MgZnSe2 (No. 115), substitutional P impurity at the Zn site, ordered alloy, at the chemical-potential limit that minimizes the defect formation energy, μ_P = 0 eV and μ_Zn = -1.31 eV referenced to the elements by r²SCAN+rVV10 with HSE06 band edges (remark: not checked against measurements) -> formation energy E_f of the defect with charge +2 for a Fermi level at the top of the valence band 0.21 eV, formation energy E_f of the defect with charge +1 for a Fermi level at the top of the valence band 0.71 eV, formation energy E_f of the defect with charge 0 for a Fermi level at the top of the valence band 2.40 eV, formation energy E_f of the defect with charge -1 for a Fermi level at the top of the valence band 4.72 eV, formation energy E_f of the defect with charge -2 for a Fermi level at the top of the valence band 7.38 eV, formation energy (EF = Eg/2) 2.19 eV
InAlP2 (No. 115), Ni interstitial defect, dopant-favourable growth limit, μ_Ni − μ_Ni(elemental) = -0.47 eV by r²SCAN with HSE06 band edges (remark: a lower state may be missing; the defect may not keep this charge in a larger cell; an unsure finite-size correction; not checked against measurements) -> formation energy E_f of the defect with charge +3 for a Fermi level at the top of the valence band 1.24 eV